According to PBEsol, NaYIn2I6 (R3) has a mean electron mass of 1.39 electron masses.
At the PBEsol level, KBaP (F-43m) shows a mean electron mass of 0.26 electron masses.
According to r2SCAN, MgGeAs2 (Pna21) has a mean electron mass of 0.40 electron masses.
According to r2SCAN, Mg3HgZn4Se8 (P3m1) has a mean electron mass of 0.14 electron masses.
At the r2SCAN level, ordered Na0.25Li0.75CuS (C2/m) shows a mean electron mass of 0.20 electron masses.
According to r2SCAN+rVV10, SrZn2PbTeSe3 (Pm) has a mean electron mass of 0.28 electron masses.
At the HSE06 level, HfZr2SiO8 (P-42m) shows a mean electron mass of 2.18 electron masses.
According to r2SCAN+D4, Ca2In2O5 (I-42m) has a mean electron mass of 0.33 electron masses.
According to optB86b-vdW, ZrSn2S6 (C2/m) has a mean electron mass of 0.66 electron masses.
At the LDA level, In3Ga2AlP2As4 (P1) shows a mean electron mass of 0.05 electron masses.
According to r2SCAN, Ca2Sc2O5 (C2/m) has a mean electron mass of 0.87 electron masses.
According to LDA, Li2TiTeO6 (Fm-3m) has a mean electron mass of 0.46 electron masses.